DFT results

With r2SCAN+rVV10, we obtain for the reaction SiH4 → SiH3* + H* on bare Ge(100), with buckled dimers (p(2×2)) (1.28 nm² cell) a Si-Ge distance at the transition state (a bond that the reaction forms) of 2.72 Å, a H-Ge distance at the transition state (a bond that the reaction forms) of 1.69 Å, a Si-H distance at the transition state (a bond that the reaction breaks) of 1.75 Å, a lower bound on the transition state's imaginary frequency of 251 cm-1 and a zero-point correction to the transition-state energy (relative to the separated reactants) of -0.03 eV.
Calculations on the reaction SiH4 → SiH3* + H* on bare Si0.5Ge0.5(100), with buckled dimers (p(2×2)) (1.22 nm² cell) with r2SCAN+rVV10 (remark: one random arrangement of the alloy) yield a Si-Ge distance at the transition state (a bond that the reaction forms) of 2.81 Å, a H-Si distance at the transition state (a bond that the reaction forms) of 1.56 Å, a Si-H distance at the transition state (a bond that the reaction breaks) of 1.87 Å, a lower bound on the transition state's imaginary frequency of 175 cm-1 and a zero-point correction to the transition-state energy (relative to the separated reactants) of 0.01 eV.